Computed values

When Hf replacing Sc (next to 12 Co, 1 Sc and 3 Zr) in Sc-Zr-Co compound Sc₃ZrCo₈ (R3m) (site fraction 1/9) is calculated with r²SCAN, the a is 4.805 Å, the c lattice constant is 23.54 Å and the volume change per atom is 0.096 %.
When Na2ZnGeO4 (Pc) is calculated with HSE06, the a is 5.359 Å, the length of lattice vector b is 5.623 Å and the c lattice constant is 8.895 Å.
When Se replacing N (next to 2 Hf, 2 Nb and 2 Ti) in hafnium titanium niobium nitride HfTi₂NbN₄ (Cmmm) (site fraction 1/16) is calculated with r²SCAN, the a is 6.309 Å, the length of lattice vector b is 8.811 Å, the c lattice constant is 3.154 Å, the avg. dopant–NN distance (6 neighbors) is 2.487 Å and the volume change per atom is 5.230 %.
We ran PBEsol on the magnesium ruthenium cobalt carbide MgRuCo₂C (P4/mmm) and found that its a is 3.773 Å and its c lattice constant is 3.976 Å.
When Bi replacing Sn (site 1 of 3) in tin mercury selenide Sn₅HgSe₆ (C2/m) (site fraction 1/15) is calculated with r²SCAN, the a is 7.351 Å, the length of lattice vector b is 12.67 Å, the c lattice constant is 7.329 Å, the avg. dopant–NN distance (6 neighbors) is 2.966 Å and the volume change per atom is 1.022 %.
We ran r²SCAN on Ga replacing Ge (site 1 of 2) in strontium magnesium rhodium germanide SrMgRh₂Ge₂ (P4mm) (site fraction 1/8) and found that its a is 4.123 Å, its c lattice constant is 7.274 Å, its avg. dopant–NN distance (4 neighbors) is 2.503 Å and its volume change per atom is 0.147 %.
We ran r²SCAN on the La-Y-Ag compound LaYAg₂ (P4/mmm) and found that its a is 3.699 Å, its c lattice constant is 7.514 Å, its crystal density is 7.164 g cm⁻³, its mean distance to the closest neighbouring atom is 3.166 Å and its minimum distance between any two atoms is 3.108 Å.
When the Pd-Au-In compound PdAu₆In (Fmmm) is calculated with PBEsol, the a is 5.700 Å, the length of lattice vector b is 5.709 Å, the c lattice constant is 16.77 Å, the crystal density is 17.08 g cm⁻³, the mean distance to the closest neighbouring atom is 2.850 Å and the mean In–neighbor distance (12 nearest neighbors) is 2.884 Å.
When Al substituting for Zn in Mg2SnZnO4 (Pmm2) (1 in 4) is calculated with r²SCAN+D3(BJ), the a is 4.169 Å, the length of lattice vector b is 6.932 Å, the c lattice constant is 3.233 Å, the avg. dopant–NN distance (6 neighbors) is 1.942 Å and the volume change per atom is -0.252 %.
When the Nb-Cr-Fe compound Nb₂Cr₃Fe (R3̄m) is calculated with r²SCAN, the a is 4.806 Å and the c lattice constant is 12.36 Å.
We ran r²SCAN on the titanium boride Ti₃B₄ (C2/m) and found that its a is 4.449 Å, its length of lattice vector b is 13.72 Å and its c lattice constant is 3.033 Å.
We ran r²SCAN on Pt replacing Mn in Mn-Ga compound MnGa₄ (Im3̄m) (site fraction 1/8) and found that its a is 5.605 Å, its avg. dopant–NN distance (8 neighbors) is 2.501 Å and its volume change per atom is 1.954 %.
When Rb2CaZn2Se4 (C2/m) is calculated with HSE06, the a is 16.02 Å, the length of lattice vector b is 4.178 Å, the c lattice constant is 8.150 Å, the crystal density is 4.241 g cm⁻³, the mean distance to the closest neighbouring atom is 2.738 Å and the lattice parameter β (conventional cell) is 109.2 °.
We ran PBEsol on Sb replacing Sn in ordered Pb₄SnS₂.₅Se₂.₅ (P1̄) (site fraction 1/4) and found that its a is 4.219 Å, its length of lattice vector b is 7.325 Å, its c lattice constant is 17.39 Å, its avg. dopant–NN distance (6 neighbors) is 2.849 Å and its volume change per atom is 0.418 %.
We ran r²SCAN+D3(BJ) on Ga replacing Ta (14-fold site) in tantalum selenide Ta₂Se (P4/nmm) (site fraction 1/16) and found that its a is 3.342 Å, its c lattice constant is 10.01 Å, its avg. dopant–NN distance (14 neighbors) is 3.017 Å and its volume change per atom is -0.324 %.
When Mg substituting for La in LaCuO3 (R-3c) (25% Mg) is calculated with r²SCAN, the a is 5.386 Å, the c lattice constant is 13.20 Å, the avg. dopant–NN distance (9 neighbors) is 2.491 Å and the volume change per atom is -3.476 %.
We ran r²SCAN on Bi substituting for Si in NiSi (Pmmn) (1 in 16) and found that its a is 3.181 Å, its length of lattice vector b is 3.183 Å, its c lattice constant is 4.702 Å, its avg. dopant–NN distance (10 neighbors) is 2.660 Å and its volume change per atom is 5.245 %.
When the Ti-Co-Al compound Ti₃Co₈Al (Pmmm) is calculated with PBEsol, the a is 3.395 Å, the length of lattice vector b is 3.641 Å, the c lattice constant is 11.00 Å, the crystal density is 7.840 g cm⁻³, the mean distance to the closest neighbouring atom is 2.448 Å and the mean Ti–neighbor distance (12 nearest neighbors) is 2.525 Å.
When the tantalum sulfide Ta₂S₃ (P2₁/m) is calculated with r²SCAN, the a is 6.218 Å, the length of lattice vector b is 3.315 Å, the c lattice constant is 8.866 Å, the crystal density is 8.539 g cm⁻³, the mean distance to the closest neighbouring atom is 2.450 Å and the lattice parameter β (conventional cell) is 102.9 °.
When Fe replacing Nb in wolframite-type ScNbO₄ (P2/c) (site fraction 1/4) is calculated with HSE06, the a is 4.767 Å, the length of lattice vector b is 5.590 Å, the c lattice constant is 5.046 Å, the avg. dopant–NN distance (6 neighbors) is 1.863 Å and the volume change per atom is -3.146 %.
We ran r²SCAN on the Ru-Co-Ni compound RuCo₃Ni₃ (I4mm) and found that its a is 2.502 Å, its c lattice constant is 24.89 Å, its crystal density is 9.674 g cm⁻³, its mean distance to the closest neighbouring atom is 2.471 Å and its mean Ru–neighbor distance (12 nearest neighbors) is 2.565 Å.
We ran HSE06 on O replacing S (3-fold site) in potassium strontium zinc sulfide K₂SrZn₂S₄ (C2/m) (site fraction 1/24) and found that its a is 15.71 Å, its length of lattice vector b is 4.029 Å, its c lattice constant is 8.040 Å, its avg. dopant–NN distance (3 neighbors) is 2.036 Å and its volume change per atom is -0.855 %.
When ordered In₀.₂₅Ga₀.₃₇₅Al₀.₃₇₅Sb (P1) is calculated with r²SCAN, the a is 4.409 Å, the length of lattice vector b is 7.635 Å and the c lattice constant is 15.19 Å.
When Zn replacing Si in chalcopyrite CdSiP₂ (site fraction 1/8) is calculated with r²SCAN, the a is 5.658 Å, the c lattice constant is 10.70 Å, the avg. dopant–NN distance (4 neighbors) is 2.348 Å and the volume change per atom is 0.770 %.
We ran PBEsol on Ga replacing Au (8-fold site) in Y-Mn-Au compound Y₃MnAu₅ (R3̄) (site fraction 1/20) and found that its a is 8.417 Å, its c lattice constant is 17.91 Å, its avg. dopant–NN distance (2 neighbors) is 2.740 Å and its volume change per atom is 0.015 %.
We ran r²SCAN on Ga replacing In (next to 4 Au, 3 Sb and 3 Sn) in gold indium tin antimonide Au₄In₃SnSb₄ (Cm) (site fraction 1/9) and found that its a is 8.049 Å, its length of lattice vector b is 4.662 Å, its c lattice constant is 16.31 Å, its avg. dopant–NN distance (10 neighbors) is 3.083 Å and its volume change per atom is -0.586 %.
We ran r²SCAN on Si replacing Bi in lithium silver bismuth chloride Li₂AgBiCl₆ (R3) (site fraction 1/4) and found that its a is 6.617 Å, its c lattice constant is 18.00 Å, its avg. dopant–NN distance (6 neighbors) is 2.435 Å and its volume change per atom is -1.999 %.
We ran r²SCAN on Zr replacing Ti in rubidium copper titanium sulfide Rb₂Cu₂TiS₄ (P4₂/mcm) (site fraction 1/4) and found that its a is 5.625 Å, its c lattice constant is 13.32 Å, its avg. dopant–NN distance (4 neighbors) is 2.397 Å and its volume change per atom is 1.477 %.
We ran PBEsol on the Ba-Zn-Al compound Ba₂Zn₂Al (C2/m) and found that its a is 11.28 Å, its length of lattice vector b is 4.932 Å and its c lattice constant is 11.34 Å.
We ran r²SCAN+D3(BJ) on Te replacing Se (site 4 of 7) in TaW₃SSe₇ (Cm) (dopant: Te, 7.14%) and found that its a is 26.62 Å, its length of lattice vector b is 3.333 Å, its c lattice constant is 5.774 Å, its avg. dopant–NN distance (3 neighbors) is 2.708 Å and its volume change per atom is 1.559 %.
We ran r²SCAN on the titanium hafnium niobium oxide TiHf₂NbO₈ (Pmm2) and found that its a is 3.902 Å, its length of lattice vector b is 4.002 Å and its c lattice constant is 9.922 Å.
We ran r²SCAN on the Sc-Ni-Ga compound ScNiGa₄ (P2₁/m) and found that its a is 3.957 Å, its length of lattice vector b is 6.535 Å and its c lattice constant is 7.575 Å.